First-principles data

crystal  symmetry  system  method  result
hafnium manganese silicide HfMnSi  #189  -  r2SCAN meta-GGA  ΔHf -0.72 eV per atom
Rb2CrO4  Pnma  (001) surface, no spin  r2SCAN+U  E_surf 0.24 J m⁻²
SrDy3Si4  P21/m  -  r2SCAN meta-GGA  calculated density 6.26 g cm⁻³; energy above the convex hull of competing phases 37 meV per atom; total DOS at the Fermi energy 0.49 per eV per atom
Ti₃C₂Bi  #194  -  r2SCAN meta-GGA  atomic volume 13.9 Å³ per atom